With optB88-vdW//rev-vdW-DF2, we obtain for the reaction 2 Ru(Me-amd)2(CO)2(g) + 3 SiH3N(CH3)2(g) → Ru2Si3(s) + 4 CH3NCCH2(g) + 3 CH3NCH2(g) + 4 HCN(g) + 4 CO(g) + 12 H2(g) (Me-amd: N,N'-dimethylacetamidinate) (remark: this method missed its lab check, putting depositions too far uphill) an electronic reaction energy of 18.96 eV, a reaction free energy with each gas at 1 bar (200 °C) of 1.54 eV, a reaction free energy with each gas at 1 bar (300 °C) of -1.48 eV and a reaction free energy with each gas at 1 bar (400 °C) of -4.52 eV.
With r2SCAN on HSE06 geometries, we obtain for chromium incorporated on the aluminum sublattice (Cr_Al) in wurtzite AlN (charge 0, spin 3/2, about Cs symmetry, nucleus: Al with 4 N at 1.88 to 1.90 Å, 3.03 Å from the atom with the most spin, mean of 2 alike) (remark: the isotropic part lacks core polarization) an isotropic ²⁷Al hyperfine coupling a of 4.28 MHz and an axial ²⁷Al hyperfine coupling b (A∥ = a + 2b) of 0.76 MHz.
With DFT (r2SCAN), we obtain for an O atom (bonded to 2 Ga and 2 Zn; 3.68 Å from the defect) at interstitial H (charge -1; as a hydroxyl; nearest metals Zn at 2.3 Å, Zn at 2.4 Å, In at 3.0 Å, Ga at 3.0 Å and In at 3.0 Å) in non-crystalline InGaZnO4 formed by cooling at 270 kelvin per picosecond (remark: not checked against measurements; a learned potential made the glass; metals trap two of the electrons, and in HSE06 such forms are almost never as stable as charge +1; without the cell's charged background, about 0.2 eV higher per unit of positive charge; with the core hole its sign may differ) an initial-state O 1s binding-energy shift (relative to its element's mean in the defect-free film) of 0.17 eV and an initial-state O 1s binding-energy shift (relative to the same atom without the defect) of 0.12 eV.
With DFT (r2SCAN), we obtain for a Zn atom (with a share of the trapped electrons; neighbours O at 1.96, 2.07 and 2.07 Å; nearest metal Zn at 2.75 Å; 1.81 Å from the defect) at an O vacancy with one H 3.3 Å away (charge -1; as H on metal; the missing O was bonded to 2 In and 2 Zn; the metals nearest to the vacant site are In at 1.6 Å, Zn at 1.8 Å, Zn at 2.0 Å, Zn at 2.3 Å and Zn at 3.6 Å) in amorphous oxide with a metal composition of In:Ga:Zn = 5:1:6 (remark: a learned potential made the glass; it may ionize in a larger cell; metals trap two of the electrons, and in HSE06 such forms are almost never as stable as charge +1) a gain of s electrons in the atom's sphere (relative to the same atom without the defect) of 0.06.
Calculations on the tantalum–gallium complex (Ta_Zr–Ga_Zr) in monoclinic ZrO2 (charge +1, spin 1/2, about C1 symmetry, nucleus: Zr with 7 O at 2.04 to 2.27 Å, 2.27 Å from the atom with the most spin) with DD-PBE0 on HSE06 geometries (remark: a lower, rearranged state exists; the isotropic part lacks core polarization) yield an axial ⁹¹Zr hyperfine coupling b (A∥ = a + 2b) of 0.59 MHz.
Calculations on adsorbed CH3O on Mo(110) with preadsorbed O at 10.7 atoms/nm² (1.12 nm² cell) with optB88-vdW//rev-vdW-DF2 (remark: the same calculation in rev-vdW-DF2 missed its lab check on clean surfaces; the layer rearranges into a lower form than its reference; the layer has a lower arrangement that the search missed) yield a formation energy (against CH4(g), H2O(g) and H2(g)) of -0.78 eV and a change in adsorption energy from the clean surface (positive if weaker) of -0.14 eV.
Calculations on an O atom (bonded to 3 In; 3.92 Å from the defect) at an O vacancy holding one H (charge -1; as H on metal; the missing O was bonded to 2 In and 1 Ga; nearest metals Ga at 1.5 Å, In at 2.0 Å, In at 2.6 Å, In at 3.2 Å and Ga at 3.2 Å) in a-InGaO (In:Ga = 2:1) with DFT (r2SCAN) (remark: such values missed their lab check; a learned potential made the glass; it may ionize in a larger cell; metals trap two of the electrons, and in HSE06 such forms are almost never as stable as charge +1) yield a quadrupole coupling C_Q of ¹⁷O of 5.80 MHz and a field-gradient asymmetry η of 0.31.
Calculations on the magnesium–hafnium complex (Mg_Al–Hf_Al) in α-Al2O3 (space group R-3c) (charge +1, spin 1/2, about C1 symmetry, nucleus: Al with 6 O at 1.85 to 1.96 Å, 1.94 Å from the atom with the most spin) with r2SCAN on HSE06 geometries (remark: the isotropic part lacks core polarization) yield an isotropic ²⁷Al hyperfine coupling a of -13.0 MHz and an axial ²⁷Al hyperfine coupling b (A∥ = a + 2b) of 0.63 MHz.
Calculations on an O atom (bonded to 3 In and 1 Ga at 2.02 to 2.60 Å) in a-InGaO (In:Ga = 3:1) (defect-free, quenched sample 7) with HSE06 on r2SCAN geometries (remark: such values missed their lab check; a learned potential made the glass) yield a quadrupole coupling C_Q of ¹⁷O of 3.62 MHz.
Calculations on potassium diffusion by exchange with a vacancy in ScAl intermetallic (space group Pm-3m) (on Sc's site, paired with a vacancy of Sc) with PBEsol on r2SCAN geometries (remark: the same calculation in r2SCAN missed its lab check; the whole cell distorts, so it may depend on the cell's size; may not be converged with the cell's size; an upper bound) yield an activation energy of diffusion at a fixed vacancy concentration of 1.76 eV.
Calculations on zinc blende AlN co-doped with 12.5% Sr and 12.5% Ti on the cation sites (stress-free, one quasi-random Al36Sr6Ti6N48 cell) with DFT (r2SCAN) (remark: not checked against measurements) yield an energy relative to the wurtzite phase of 63.5 meV per formula unit.
With ωB97M-V//r2SCAN+rVV10, we obtain for Sn(NMe2)4 adsorbed on hydroxylated wurtzite ZnO(0001), with 5.6 bridging OH per nm² (coverage 0.92 per nm², intact) (remark: not checked against measurements; the slab has an unscreened polarization field; a bond of the surface opens) an adsorption energy (negative if bound) of -2.80 eV.
Calculations on the reaction Ru(acac)2(CO)2* → Ru(acac)2(CO)* + CO* on Ru(0001) precovered with 23.9 B per nm² (1.59 nm² cell, acac: acetylacetonate) with harmonic transition-state theory on r2SCAN+rVV10//rev-vdW-DF2 (remark: the same calculation in rev-vdW-DF2 missed its lab check on clean surfaces' barriers; the surface itself rearranges; the barrier may be too high, as the path starts above the reactants' lowest state; the saddle has no imaginary mode on a rigid slab; the search may have missed a lower arrangement of the layer; may be too fast, as any rise to the separated fragments isn't counted) yield a log10 of the forward rate constant in s⁻¹ (200 °C) of 1.1, a log10 of the forward rate constant in s⁻¹ (300 °C) of 3.2 and a log10 of the forward rate constant in s⁻¹ (400 °C) of 4.7.
With r2SCAN+rVV10, we obtain for the reaction O-AlEt2* + N2H4 → O-AlEt(NHNH2)* + C2H6 (co-reactant's ligand exchange; following O-H* + AlEt3 → O-AlEt2* + C2H6; the grafted Al is bonded to one O and one OH of the surface) on SiO2(101) (α-cristobalite, 4.9 single silanols/nm²) (1.63 nm² cell) a zero-point correction to the activation barrier (from the adsorbed state) of -0.11 eV, a zero-point correction to the transition-state energy (relative to the separated reactants) of -0.06 eV and a zero-point correction to the reaction energy (from the separated reactants to the separated products) of 0.00 eV.
Calculations on the reaction TiCl4 → TiCl3* + Cl* (dissociative adsorption) on bare GaN(10-10) (0.99 nm² cell) with rev-vdW-DF2//r2SCAN+rVV10 (remark: r2SCAN+rVV10 missed its lab check on barriers; a higher saddle may lie on the way; other bonds change too; the saddle covers only a later part of the step; the saddle covers only part of the step) yield a reverse barrier of 0.28 eV.
Calculations on Rh(cyclo[CCH2CH2CHCHCH2CH2CH])(C2H5C5H4) adsorbed on Rh(100) with rev-vdW-DF2 (remark: an adsorbate's ring lies on the surface, and has nearly left its metal; some starts fell apart, so it may be short-lived) yield a shortest bond from adsorbate Rh to surface Rh of 2.64 Å, a shortest bond from adsorbate C to surface Rh of 2.03 Å, a shortest bond from adsorbate H to surface Rh of 1.97 Å, a longest C-C bond length within the adsorbate of 1.55 Å, a longest Rh-C bond length within the adsorbate of 2.49 Å and a C-H bond length within the adsorbate of 1.14 Å.